CdHgPBr [#25], P = 6 GPa
functional: PBEsol
first-shell Cd bond distance (max.): 2.679 angstrom
volume change: -12.52 %

Cd$_3$HgTe$_4$ [#6], ε_[010] = -1.5%, uniaxial
functional: PBE
first-shell Cd bond distance (max.): 2.862 angstrom
average lateral strain: 0.480 %

CdHg$_2$Zn$_3$O$_6$ [#8], biaxially strained by +3% in the (100) plane
functional: PBEsol
first-shell Cd bond distance (max.): 2.216 angstrom
out-of-plane strain normal to (100): -3.330 %

CdZrNi2In [Cmmm]
functional: PBEsol
first-shell Cd bond distance (max.): 2.724 angstrom

Zn$_3$CdSn$_2$O$_8$ [#6], ε_[001] = -2.4%, uniaxial
functional: PBEsol
first-shell Cd bond distance (max.): 2.298 angstrom
average lateral strain: 0.614 %

Mg$_6$CdZnO$_8$ [#10], biaxially strained by +1% in the (010) plane
functional: r2SCAN
first-shell Cd bond distance (max.): 2.289 angstrom
out-of-plane strain normal to (010): -0.526 %

CdSbSnBr [#59], ε_[010] = -0.75%, uniaxial
functional: PBEsol
first-shell Cd bond distance (max.): 2.989 angstrom
average lateral strain: 0.286 %

Cd3ZnTe2Se2 [Amm2], -1.2% uniaxial strain along [001]
functional: r2SCAN
first-shell Cd bond distance (max.): 2.808 angstrom
average lateral strain: 0.480 %

CdSn$_2$O$_5$ [#63], biaxially strained by -1.5% in the (001) plane
functional: PBE
first-shell Cd bond distance (max.): 2.507 angstrom
out-of-plane strain normal to (001): 1.396 %

MgCd2CoO4 [Cm], -4.5% uniaxial strain along [001]
functional: PBEsol
first-shell Cd bond distance (max.): 2.243 angstrom
average lateral strain: 2.027 %

Cd$_2$MnTe$_3$ [#8], ε_[010] = +2%, uniaxial
functional: PBEsol
first-shell Cd bond distance (max.): 2.809 angstrom
average lateral strain: -0.724 %

PbCd2S3 [Cc], -1.2% uniaxial strain along [010]
functional: PBEsol
first-shell Cd bond distance (max.): 2.543 angstrom
average lateral strain: 0.628 %

Y2CdZrO6 [P21/c], -3% uniaxial strain along [100]
functional: PBE
first-shell Cd bond distance (max.): 2.217 angstrom
average lateral strain: 0.729 %

CdMnTe2 [Cm], -1.5% biaxial strain in the (001) plane
functional: PBEsol
first-shell Cd bond distance (max.): 2.804 angstrom
out-of-plane strain normal to (001): 1.456 %

Cd$_2$SSe [#12], biaxially strained by -1.5% in the (100) plane
functional: PBE
first-shell Cd bond distance (max.): 2.977 angstrom

MgCdF$_4$ [#65], biaxially strained by +0.5% in the (001) plane
functional: PBEsol
first-shell Cd bond distance (max.): 2.243 angstrom
out-of-plane strain normal to (001): -0.452 %

MgCd$_3$Te$_4$ [#8], biaxially strained by +1.2% in the (010) plane
functional: PBEsol
first-shell Cd bond distance (max.): 2.823 angstrom
out-of-plane strain normal to (010): -1.175 %

Cd$_8$S$_4$Se$_3$Te [#6], ε_[001] = +2%, uniaxial
functional: PBE
first-shell Cd bond distance (max.): 2.850 angstrom
average lateral strain: -0.608 %

Cd$_4$SSe$_3$ [#8], ε_[010] = +2%, uniaxial
functional: PBEsol
first-shell Cd bond distance (max.): 2.639 angstrom
average lateral strain: -0.741 %

Ni4Cd3Ge3 [P2/m], at 15 GPa
functional: PBEsol
first-shell Cd bond distance (max.): 3.020 angstrom
volume change: -9.223 %

CdZnSSe [#25], biaxially strained by +0.75% in the (100) plane
functional: PBEsol
first-shell Cd bond distance (max.): 2.617 angstrom
out-of-plane strain normal to (100): -0.662 %

CdHgCl$_2$Br$_2$ [#11], ε_[010] = -0.8%, uniaxial
functional: PBE+D3(BJ)
first-shell Cd bond distance (max.): 2.787 angstrom
average lateral strain: 0.277 %

MgCd$_2$ZnTe$_4$ [#8], biaxially strained by +1% in the (001) plane
functional: PBE
first-shell Cd bond distance (max.): 2.877 angstrom
out-of-plane strain normal to (001): -1.027 %

CdMnS$_2$ [#8], ε_[100] = +2.4%, uniaxial
functional: PBE
first-shell Cd bond distance (max.): 2.571 angstrom
average lateral strain: -0.803 %

PbCd$_3$Se$_4$ [#8], biaxially strained by +2.4% in the (100) plane
functional: LDA
first-shell Cd bond distance (max.): 2.812 angstrom
out-of-plane strain normal to (100): -2.027 %